| formula | space group | functional | excess enthalpy over a mechanical mixture of P-3m1 YTi2Si2 and P-3m1 YCd2Si2 [meV/atom] |
|---|---|---|---|
| YTiCdSi2 | P3m1, no. 156 | PET-OMat-S (machine-learned potential) | -31.56 |